Simulation summary

Crystal; System; Theory; Remark; Minimum bond distance r_min(C–C) [Å]; Longest C–C bond [Å]; Surface–adsorbate C–N bond length [Å]
bare diamond(100), with symmetric dimers (2×1); "surface C atom (bonded to 3 C, and to N of the adsorbate; 0.1 Å above the adsorbate-free surface's top heavy atom) beside reacted Hf(NMe2)4 (split into C8H23HfN4 (on C) and H (on C)), coverage 0.99 per nm²"; r2SCAN+rVV10; other products may be lower; 1.52; 1.63; 1.51